DFT results

Within r2SCAN, cubic W2La3Li3O12 (space group Ia-3d) is found to have a magnetic moment per atom of 0.00 Bohr magnetons per atom.
tetragonal MoNb4Ge5Sb5 (space group P4/n) was studied in r2SCAN, where its B_0 equals 134 GPa.